Computed values

Formula  Symmetry  Functional  Result
Y4Ru3Pd  P4/mmm  r2SCAN  V_zz(Pd) -5.14 ×10²¹ V/m²; EFG asymmetry (Pd) 0.00; size of the Pd NMR quadrupolar coupling C_Q 82.1 MHz; highest pure quadrupole resonance frequency of palladium 24.6 MHz
Ca3Au2Bi2  Cmmm  r2SCAN+rVV10  V_zz(Bi) -53.3 ×10²¹ V/m²; EFG asymmetry (Bi) 0.70; size of the Bi NMR quadrupolar coupling C_Q 544 MHz; highest pure quadrupole resonance frequency of bismuth 87.0 MHz
C7H5Br2O2Re  P21/m  r2SCAN+rVV10  V_zz(Re) 21.2 ×10²¹ V/m²; EFG asymmetry (Re) 0.48; size of the Re NMR quadrupolar coupling C_Q 993 MHz; highest pure quadrupole resonance frequency of rhenium 286 MHz; V_zz(O) -0.69 ×10²¹ V/m²; EFG asymmetry (O) 0.65
Nb2Fe3Ru  R-3m  r2SCAN  V_zz(Nb) 1.26 ×10²¹ V/m²; EFG asymmetry (Nb) 0.00; size of the Nb NMR quadrupolar coupling C_Q 9.72 MHz; highest pure quadrupole resonance frequency of niobium 1.62 MHz; V_zz(Fe) -4.15 ×10²¹ V/m²; EFG asymmetry (Fe) 0.35